Simulation summary

compound	symmetry	method	remark	formation enthalpy [eV atom⁻¹]
ScMn3Pd12	P4/mmm	DFT-r2SCAN	doubtful: it includes the strain energy of another functional's geometry	-0.49